Simulation summary

Ga1 La2 Pt1 (space group P2_1/m, no. 11) was studied in r2SCAN, where its reflectance at 450 nm equals 40 %, its reflectance at 550 nm equals 51 %, its reflectance at 633 nm equals 58 % and its reflectance at 650 nm equals 60 %.
Within r2SCAN, Ga3 La1 Ni1 (space group I-4m2, no. 119) is found to have a reflectance at 450 nm of 50 %, a reflectance at 550 nm of 51 %, a reflectance at 633 nm of 47 % and a reflectance at 650 nm of 47 %.
Within r2SCAN, Cu1 Hf4 N2 (space group Cmcm, no. 63) is found to have a reflectance at 450 nm of 46 %, a reflectance at 550 nm of 46 %, a reflectance at 633 nm of 47 % and a reflectance at 650 nm of 47 %.
Within r2SCAN, La2Cu3AuGe4 (space group P-4m2) is found to have a reflectance at 450 nm of 51 %, a reflectance at 550 nm of 53 %, a reflectance at 633 nm of 51 % and a reflectance at 650 nm of 50 %.
RuRh3Al4 (space group Pmmm) was studied in r2SCAN, where its reflectance at 450 nm equals 44 %, its reflectance at 550 nm equals 46 %, its reflectance at 633 nm equals 48 % and its reflectance at 650 nm equals 48 %.
Ag1 Al2 Ga5 (space group P1, no. 1) was studied in r2SCAN, where its reflectance at 450 nm equals 82 %, its reflectance at 550 nm equals 81 %, its reflectance at 633 nm equals 80 % and its reflectance at 650 nm equals 80 %.
Au1 S1 Te2 Y4 (space group P2/m, no. 10) was studied in r²SCAN+rVV10, where its reflectance at 450 nm equals 28 %, its reflectance at 550 nm equals 29 %, its reflectance at 633 nm equals 32 % and its reflectance at 650 nm equals 33 %.
Al1 In2 Mg3 (space group Cmmm, no. 65) was studied in r2SCAN, where its reflectance at 450 nm equals 86 %, its reflectance at 550 nm equals 83 %, its reflectance at 633 nm equals 82 % and its reflectance at 650 nm equals 81 %.
Within r2SCAN, Pt2 Zr1 (space group I4/mmm, no. 139) is found to have a reflectance at 450 nm of 45 %, a reflectance at 550 nm of 42 %, a reflectance at 633 nm of 42 % and a reflectance at 650 nm of 43 %.
Within r2SCAN, Ag1 Mg5 Y1 (space group Cmcm, no. 63) is found to have a reflectance at 450 nm of 68 %, a reflectance at 550 nm of 72 %, a reflectance at 633 nm of 73 % and a reflectance at 650 nm of 73 %.
Hf1 Ir4 Sn6 (space group I-42m, no. 121) was studied in r2SCAN, where its reflectance at 450 nm equals 47 %, its reflectance at 550 nm equals 39 %, its reflectance at 633 nm equals 40 % and its reflectance at 650 nm equals 41 %.
Ni3Sb (space group Pmmn) was studied in r2SCAN, where its reflectance at 450 nm equals 38 %, its reflectance at 550 nm equals 49 %, its reflectance at 633 nm equals 56 % and its reflectance at 650 nm equals 57 %.
Co1 Ga2 La1 Mg1 (space group P4/mmm, no. 123) was studied in r2SCAN, where its reflectance at 450 nm equals 49 %, its reflectance at 550 nm equals 50 %, its reflectance at 633 nm equals 50 % and its reflectance at 650 nm equals 50 %.
Rh3 Ru2 (space group C2/m, no. 12) was studied in r2SCAN, where its reflectance at 450 nm equals 78 %, its reflectance at 550 nm equals 80 %, its reflectance at 633 nm equals 80 % and its reflectance at 650 nm equals 80 %.
Within r2SCAN, Al2 Mn1 Ti1 (space group P4/mmm, no. 123) is found to have a reflectance at 450 nm of 46 %, a reflectance at 550 nm of 50 %, a reflectance at 633 nm of 51 % and a reflectance at 650 nm of 52 %.
Y2MnZnC (space group P4/mmm) was studied in r2SCAN, where its reflectance at 450 nm equals 47 %, its reflectance at 550 nm equals 49 %, its reflectance at 633 nm equals 48 % and its reflectance at 650 nm equals 47 %.
La6Ge2Si (space group Immm) was studied in r2SCAN, where its reflectance at 450 nm equals 52 %, its reflectance at 550 nm equals 54 %, its reflectance at 633 nm equals 58 % and its reflectance at 650 nm equals 58 %.
Within r2SCAN, As1 Ni2 Zn1 (space group P2_1/c, no. 14) is found to have a reflectance at 450 nm of 48 %, a reflectance at 550 nm of 50 %, a reflectance at 633 nm of 54 % and a reflectance at 650 nm of 54 %.
Ga1 Ir2 Ni1 (space group Fm-3m, no. 225) was studied in r2SCAN, where its reflectance at 450 nm equals 57 %, its reflectance at 550 nm equals 57 %, its reflectance at 633 nm equals 59 % and its reflectance at 650 nm equals 58 %.
B6 Co19 Nd5 (space group P6/mmm, no. 191) was studied in r2SCAN, where its reflectance at 450 nm equals 54 %, its reflectance at 550 nm equals 56 %, its reflectance at 633 nm equals 58 % and its reflectance at 650 nm equals 59 %.
Cu2 Si3 Sr3 (space group Cmcm, no. 63) was studied in r2SCAN, where its reflectance at 450 nm equals 37 %, its reflectance at 550 nm equals 46 %, its reflectance at 633 nm equals 45 % and its reflectance at 650 nm equals 45 %.
Au7 Ca3 Si2 (space group P2/m, no. 10) was studied in r2SCAN, where its reflectance at 450 nm equals 52 %, its reflectance at 550 nm equals 56 %, its reflectance at 633 nm equals 58 % and its reflectance at 650 nm equals 58 %.
Within r2SCAN, Au1 Cu1 O2 (space group C2/m, no. 12) is found to have a reflectance at 450 nm of 34 %, a reflectance at 550 nm of 39 %, a reflectance at 633 nm of 41 % and a reflectance at 650 nm of 41 %.
ordered CaZn2Ge1.5Si0.5 (space group P-4m2, no. 115) was studied in r2SCAN, where its reflectance at 450 nm equals 57 %, its reflectance at 550 nm equals 49 %, its reflectance at 633 nm equals 46 % and its reflectance at 650 nm equals 46 %.